DFT results

pristine rhodium (111) substrate, surface Rh atom (bonded to 9 Rh, and to Cl of the adsorbate; 0.1 Å above the adsorbate-free surface's top heavy atom; one of 4 alike) beside intact adsorbed Si2Cl6, adsorbate coverage of 1.01 per nm²
functional: r²SCAN on r²SCAN+rVV10 geometries
remark: at best metastable, as a reacted form is lower
net Bader charge of the rhodium atom in the ground state: 0.02 e
Bader charge on core-ionised Rh, counting the hole's positive charge: -0.09 e